orthorhombic Cu1 Ga2 Mg3 in Ibam by r2SCAN -> number of electrons in occupied 3d states per Cu atom 9.8, barycentre of the filled part of the Cu 3d band referenced to the Fermi energy -3.28 eV, number of electrons in occupied 4s states per Ga atom 1.6, barycentre of the filled part of the Ga 4s band referenced to the Fermi energy -6.38 eV, number of electrons in occupied 4p states per Ga atom 3.3, barycentre of the filled part of the Ga 4p band referenced to the Fermi energy -2.51 eV
monoclinic Ag6 Au1 Pt2 in C2/m by r2SCAN -> number of electrons in occupied 5d states per Pt atom 9.3, barycentre of the filled part of the Pt 5d band referenced to the Fermi energy -2.26 eV, number of electrons in occupied 4d states per Ag atom 9.9, barycentre of the filled part of the Ag 4d band referenced to the Fermi energy -4.58 eV, number of electrons in occupied 5d states per Au atom 9.7, barycentre of the filled part of the Au 5d band referenced to the Fermi energy -4.30 eV
triclinic C20H11ClN2O2 in P-1 by r²SCAN+rVV10 -> number of electrons in occupied 2p states per N atom 3.4, N 2p-band center vs. VBM (occupied states) -4.75 eV, number of electrons in occupied 3p states per Cl atom 5.1, Cl 3p-band center vs. VBM (occupied states) -3.28 eV
tetragonal Ag4 Al4 Ba1 in P42/nmc by r2SCAN -> number of electrons in occupied 5p states per Ba atom 6.0, barycentre of the filled part of the Ba 5p band referenced to the Fermi energy -13.59 eV, number of electrons in occupied 4d states per Ag atom 9.8, barycentre of the filled part of the Ag 4d band referenced to the Fermi energy -5.53 eV, number of electrons in occupied 3p states per Al atom 2.6, barycentre of the filled part of the Al 3p band referenced to the Fermi energy -2.98 eV
BaAuZnSn2 in I-4m2 by r2SCAN -> number of electrons in occupied 5s states per Sn atom 1.6, barycentre of the filled part of the Sn 5s band referenced to the Fermi energy -7.45 eV, number of electrons in occupied 5p states per Sn atom 3.5, barycentre of the filled part of the Sn 5p band referenced to the Fermi energy -2.69 eV
Zn3SeS2 in Cc by r2SCAN -> number of electrons in occupied 3d states per Zn atom 10, Zn 3d-band center vs. VBM (occupied states) -6.26 eV, number of electrons in occupied 4p states per Se atom 5.2, Se 4p-band center vs. VBM (occupied states) -2.25 eV, number of electrons in occupied 3p states per S atom 5.2, S 3p-band center vs. VBM (occupied states) -2.79 eV
monoclinic Ca1 Eu2 Mo1 O6 in P21/c by r2SCAN -> number of electrons in occupied 2p states per O atom 4.9, barycentre of the filled part of the O 2p band referenced to the Fermi energy -4.59 eV
LaYTe3 in Cmcm by r²SCAN+rVV10 -> number of electrons in occupied 5p states per Te atom 4.6, Te 5p-band center vs. VBM (occupied states) -2.37 eV
rhombohedral Ce3 Na4 Pa1 Te8 in R-3m by r²SCAN+rVV10 -> number of electrons in occupied 5d states per Ce atom 1.8, number of electrons in occupied 4f states per Ce atom 1.3, barycentre of the filled part of the Ce 4f band referenced to the Fermi energy -0.89 eV, number of electrons in occupied 6d states per Pa atom 2.2, number of electrons in occupied 5f states per Pa atom 2.0, barycentre of the filled part of the Pa 5f band referenced to the Fermi energy -0.58 eV
hexagonal Cu1 Sn1 Zr1 in P63/mmc by r2SCAN -> number of electrons in occupied 4d states per Zr atom 3.2, barycentre of the filled part of the Zr 4d band referenced to the Fermi energy -2.22 eV, number of electrons in occupied 3d states per Cu atom 9.7, barycentre of the filled part of the Cu 3d band referenced to the Fermi energy -3.52 eV, number of electrons in occupied 5s states per Sn atom 1.3, barycentre of the filled part of the Sn 5s band referenced to the Fermi energy -8.46 eV
orthorhombic Pd4 Sb1 Zr1 in Cmmm by r2SCAN -> number of electrons in occupied 4d states per Zr atom 2.9, barycentre of the filled part of the Zr 4d band referenced to the Fermi energy -2.84 eV, number of electrons in occupied 4d states per Pd atom 9.3, barycentre of the filled part of the Pd 4d band referenced to the Fermi energy -3.15 eV, number of electrons in occupied 5s states per Sb atom 1.5, barycentre of the filled part of the Sb 5s band referenced to the Fermi energy -10.41 eV
tetragonal Ag2 Au2 Mg2 Sc1 Zr1 in P-4m2 by r2SCAN -> number of electrons in occupied 5d states per Au atom 9.6, barycentre of the filled part of the Au 5d band referenced to the Fermi energy -5.09 eV
rhombohedral Ce3 Cs4 La1 S8 in R-3m by r²SCAN+rVV10 -> number of electrons in occupied 5p states per Cs atom 6.0, Cs 5p-band center vs. VBM (occupied states) -9.60 eV, number of electrons in occupied 5d states per La atom 1.7, number of electrons in occupied 4f states per La atom 0.2, La 4f-band center vs. VBM (occupied states) -2.48 eV, number of electrons in occupied 5d states per Ce atom 1.7
orthorhombic Ir1 Mn3 in Cmcm by r2SCAN -> number of electrons in occupied 3d states per Mn atom 5.6, barycentre of the filled part of the Mn 3d band referenced to the Fermi energy -3.23 eV, number of electrons in occupied 5d states per Ir atom 8.3, barycentre of the filled part of the Ir 5d band referenced to the Fermi energy -3.01 eV
C15H13N3O5 in P-1 by r²SCAN+rVV10 -> number of electrons in occupied 2p states per N atom 2.9, N 2p-band center vs. VBM (occupied states) -6.19 eV
tetragonal Ba1 Bi2 Zn1 in I4/mmm by r²SCAN+rVV10 -> number of electrons in occupied 6p states per Bi atom 4.2, barycentre of the filled part of the Bi 6p band referenced to the Fermi energy -2.15 eV
monoclinic As1 Ru2 Sb1 V2 in Pm by r2SCAN -> number of electrons in occupied 3d states per V atom 3.8, V 3d-band center vs. VBM (occupied states) -1.63 eV, number of electrons in occupied 4d states per Ru atom 7.5, Ru 4d-band center vs. VBM (occupied states) -2.69 eV, number of electrons in occupied 5s states per Sb atom 1.5, Sb 5s-band center vs. VBM (occupied states) -10.28 eV
orthorhombic Mg2 Rh3 Y3 Zn1 in Amm2 by r2SCAN -> number of electrons in occupied 4d states per Y atom 2.1, barycentre of the filled part of the Y 4d band referenced to the Fermi energy -2.35 eV, number of electrons in occupied 4d states per Rh atom 8.7, barycentre of the filled part of the Rh 4d band referenced to the Fermi energy -2.38 eV, number of electrons in occupied 3d states per Zn atom 10, barycentre of the filled part of the Zn 3d band referenced to the Fermi energy -7.24 eV
tetragonal Au1 Cu5 Pd4 in P4/mmm by r2SCAN -> number of electrons in occupied 4d states per Pd atom 9.5, barycentre of the filled part of the Pd 4d band referenced to the Fermi energy -2.51 eV, number of electrons in occupied 3d states per Cu atom 9.8, barycentre of the filled part of the Cu 3d band referenced to the Fermi energy -2.10 eV, number of electrons in occupied 5d states per Au atom 9.8, barycentre of the filled part of the Au 5d band referenced to the Fermi energy -4.73 eV
tetragonal Fe2 Hf3 Pd1 in P4/mmm by r2SCAN -> number of electrons in occupied 5d states per Hf atom 3.1, barycentre of the filled part of the Hf 5d band referenced to the Fermi energy -2.47 eV, number of electrons in occupied 3d states per Fe atom 6.9, barycentre of the filled part of the Fe 3d band referenced to the Fermi energy -1.73 eV, number of electrons in occupied 4d states per Pd atom 9.2, barycentre of the filled part of the Pd 4d band referenced to the Fermi energy -4.12 eV
triclinic C15H13BrN2 in P-1 by r²SCAN+rVV10 -> number of electrons in occupied 4p states per Br atom 5.0, Br 4p-band center vs. VBM (occupied states) -2.54 eV
trigonal Ba1 Ga1 Ge1 H1 in P3m1 by r2SCAN -> number of electrons in occupied 4s states per Ge atom 1.4, Ge 4s-band center vs. VBM (occupied states) -7.96 eV, number of electrons in occupied 4p states per Ge atom 3.4, Ge 4p-band center vs. VBM (occupied states) -1.72 eV, number of electrons in occupied 1s states per H atom 1.2, H 1s-band center vs. VBM (occupied states) -4.32 eV
tetragonal Ag4 Ga4 Zn1 in I4/mmm by r2SCAN -> number of electrons in occupied 4p states per Ga atom 2.3, barycentre of the filled part of the Ga 4p band referenced to the Fermi energy -4.12 eV
CsK2MgF5 in Immm by r2SCAN -> number of electrons in occupied 5p states per Cs atom 5.9, Cs 5p-band center vs. VBM (occupied states) -4.71 eV, number of electrons in occupied 3p states per K atom 6.0, K 3p-band center vs. VBM (occupied states) -9.74 eV, number of electrons in occupied 2p states per F atom 5.8, F 2p-band center vs. VBM (occupied states) -0.78 eV
tetragonal Ir1 La2 Pt3 Sn4 in P-4m2 by r2SCAN -> number of electrons in occupied 5d states per Pt atom 9.0, barycentre of the filled part of the Pt 5d band referenced to the Fermi energy -3.73 eV, number of electrons in occupied 5s states per Sn atom 1.4, barycentre of the filled part of the Sn 5s band referenced to the Fermi energy -8.11 eV, number of electrons in occupied 5p states per Sn atom 2.7, barycentre of the filled part of the Sn 5p band referenced to the Fermi energy -3.55 eV
triclinic C6H4BClFIO2 in P-1 by r²SCAN+rVV10 -> number of electrons in occupied 2p states per F atom 5.3, F 2p-band center vs. VBM (occupied states) -5.55 eV
orthorhombic La5 Mg6 Sc1 in Cmmm by r2SCAN -> number of electrons in occupied 5d states per La atom 2.8, barycentre of the filled part of the La 5d band referenced to the Fermi energy -1.10 eV, number of electrons in occupied 4f states per La atom 0.1, barycentre of the filled part of the La 4f band referenced to the Fermi energy -0.60 eV, number of electrons in occupied 3d states per Sc atom 1.8, barycentre of the filled part of the Sc 3d band referenced to the Fermi energy -0.79 eV
orthorhombic ordered MgSe0.75S0.25 in Pmn21 by r²SCAN+rVV10 -> number of electrons in occupied 4p states per Se atom 5.4, Se 4p-band center vs. VBM (occupied states) -1.28 eV, number of electrons in occupied 3p states per S atom 5.5, S 3p-band center vs. VBM (occupied states) -1.80 eV
tetragonal F6 Fe1 Na2 in I4/mmm by r²SCAN+U -> number of electrons in occupied 3d states per Fe atom 5.5, Fe 3d-band center vs. VBM (occupied states) -6.12 eV, number of electrons in occupied 2p states per F atom 5.6, F 2p-band center vs. VBM (occupied states) -2.97 eV
tetragonal Po1 Sn1 Zr1 in P4/nmm by r²SCAN+rVV10 -> number of electrons in occupied 6p states per Po atom 4.3, barycentre of the filled part of the Po 6p band referenced to the Fermi energy -3.66 eV
CaAg4ZnIn2 in R-3m by r2SCAN -> number of electrons in occupied 4d states per Ag atom 9.8, barycentre of the filled part of the Ag 4d band referenced to the Fermi energy -5.26 eV, number of electrons in occupied 3d states per Zn atom 10, barycentre of the filled part of the Zn 3d band referenced to the Fermi energy -7.84 eV, number of electrons in occupied 5s states per In atom 1.5, barycentre of the filled part of the In 5s band referenced to the Fermi energy -5.79 eV
orthorhombic Ga1 Pd3 Pt1 in Pnma by r2SCAN -> number of electrons in occupied 4p states per Ga atom 2.0, barycentre of the filled part of the Ga 4p band referenced to the Fermi energy -4.05 eV